Computed values

Task: estimate the MS-B86bl result for the (11-20) surface plane of rhombohedral Au2SnSb in R3m (6.2 Å thick film).
Answer: DOS near EF (about ±0.2 eV) 0.491 states/eV per atom

Q: What does PBEsol give for the (110) surface of YGe3 in Cmcm (3.9 Å film)?
A: The DOS near EF (about ±0.2 eV) is 0.453 states/eV per atom.

Task: estimate the r²SCAN+SOC result for the (11-20) surface of La2GaAl2Ge in P-6m2 (6.5 Å film).
Answer: DOS near EF (about ±0.2 eV) 0.775 states/eV per atom

Task: estimate the r2SCAN result for the (110) surface plane of tetragonal YScRhPt in P4mm (4.7 Å thick film) (remark: doubtful).
Answer: DOS near EF (about ±0.2 eV) 0.681 states/eV per atom

Task: estimate the r²SCAN+SOC result for the (110) surface of Ta5Cu in C2/m (9.6 Å film).
Answer: DOS near EF (about ±0.2 eV) 0.883 states/eV per atom

Task: estimate the vdW-DF-cx result for the (110) surface plane of orthorhombic Mg2Sc3Ni2 in Cmmm (10.8 Å thick film).
Answer: DOS near EF (about ±0.2 eV) 1.113 states/eV per atom and maximum site-projected spin moment 0.017 μB

Task: estimate the HSE06 result for the (11-20) surface of Pt2AuCu in R-3m (12.4 Å film) (remark: doubtful).
Answer: DOS near EF (about ±0.2 eV) 0.460 states/eV per atom

Task: estimate the BEEF-vdW result for the (110) surface plane of orthorhombic CePdIn4 in Cmcm (4.4 Å thick film).
Answer: DOS near EF (about ±0.2 eV) 2.668 states/eV per atom and maximum site-projected spin moment 1.054 μB

Q: What does AM05 give for the (100) surface of Pd5Au in C2/m (9.0 Å film)?
A: The DOS near EF (about ±0.2 eV) is 1.969 states/eV per atom.

Q: What does HSE06 give for the (110) surface of Ni4CuAl3 in P4/mmm (8.1 Å film)?
A: The DOS near EF (about ±0.2 eV) is 0.395 states/eV per atom.

Q: What does PBEsol give for hexagonal Ru2CoCu in P-6m2?
A: The DOS near EF (about ±0.2 eV) is 1.096 states/eV per atom, the Fermi velocity averaged over the Fermi surface is 3.127 10⁵ m/s, the electron spin polarization in an energy window around EF is 20.90 %, the G_VRH is 107.7 GPa, the E_VRH is 284.0 GPa and the elastic stiffness coefficient c11 is 457.9 GPa.

Q: What does SOGGA give for the (001) surface plane of orthorhombic SrCuSn2 in Cmcm (6.8 Å thick film) (remark: doubtful)?
A: The DOS near EF (about ±0.2 eV) is 0.618 states/eV per atom.

Task: estimate the r2SCAN result for the (110) surface plane of tetragonal Ti5Se4 in I4/m (6.8 Å thick film).
Answer: DOS near EF (about ±0.2 eV) 0.522 states/eV per atom

Task: estimate the vdW-DF3-opt1 result for the (100) surface plane of monoclinic TiNbCN in C2/m (8.7 Å thick film).
Answer: DOS near EF (about ±0.2 eV) 0.435 states/eV per atom

Q: What does WC give for the (100) surface plane of tetragonal HfRuPtSi2 in I-4m2 (3.9 Å thick film) (remark: doubtful)?
A: The DOS near EF (about ±0.2 eV) is 0.413 states/eV per atom.

Task: estimate the HSE06 result for the (110) surface plane of orthorhombic Hf2Zn2Ga in Cmmm (4.0 Å thick film).
Answer: DOS near EF (about ±0.2 eV) 0.372 states/eV per atom